DFT results

the transition state for diffusion of F into the Mo/Si-terminated tetragonal MoSi2(110) surface, 1.9 F atoms/nm², between its most stable site on the surface and that 2.15 to 4.3 Å deep
functional: rev-vdW-DF2
remark: the saddle leads to a state with a displaced host atom
largest displacement of a host atom: 1.13 Å
strain energy of the host lattice: 2.60 eV

atomic F on the Al-terminated Al3Ti(110) surface, the most weakly bound atom of an adsorbed layer of 5.7 F atoms/nm² (4 per cell), with the others left on the surface, most stable site
functional: rev-vdW-DF2
largest displacement of a host atom (in the cell, from all its F atoms together): 0.65 Å
strain energy of the host lattice (in the cell, from all its F atoms together): 1.07 eV